With optB86b-vdW, we obtain for SmScO3 in Pnma an elastic constant C33 of 284 GPa, an elastic constant C44 of 85.1 GPa and an elastic constant C66 of 104 GPa. Calculations on trippkeite (CuAs2O4) with LAK yield an elastic constant C33 of 158 GPa, an elastic constant C44 of 16.3 GPa and an elastic constant C66 of 30.7 GPa.